GGA-PBEsol predicts that ordered Mg<sub>0.75</sub>Hg<sub>0.25</sub>O (space group P4/mmm, #123) has a cell volume per atom of 11.1 Å^3/atom.
GGA-PBEsol gives Ag3 Co1 La2 Si4 (space group C222, #21) (remark: not the ground state) a cell volume per atom of 18.2 Å^3/atom.